According to DFT (r2SCAN), α-Ga2O3 (R-3c) with Zr on 6.25% of the Ga sites (2.6×10²¹ cm⁻³) (periodic array of neutral dopants, at the undoped r2SCAN lattice, no spin-orbit coupling) (remark: not checked against measurements) has a computed band gap of the undoped host of 3.513 eV.

According to DFT (r2SCAN), Mn-substituted 3C-SiC (F-43m) at a doping level of 1.5×10²¹ atoms/cm³ (3.12% of C lattice positions) (periodic charge-neutral dopants, lattice of the undoped crystal from r2SCAN, site point group m, no spin-orbit coupling) (remark: not checked against measurements) has a computed band gap of the undoped host of 1.720 eV.

At the LAK on r2SCAN geometries level, GaN:Bi (P63mc, [Bi] = 2.7×10²¹ cm⁻³, 6.25% of N sites) (periodic array of neutral dopants, at the undoped r2SCAN lattice, no spin-orbit coupling) (remark: not checked against measurements) shows a computed band gap of the undoped host of 2.704 eV.

At the LAK on r2SCAN geometries level, GaP (F-43m) with Si on 3.12% of the Ga sites (7.7×10²⁰ cm⁻³) (periodic array of neutral dopants, at the undoped r2SCAN lattice, no spin-orbit coupling) (remark: not checked against measurements) shows a computed band gap of the undoped host of 2.245 eV.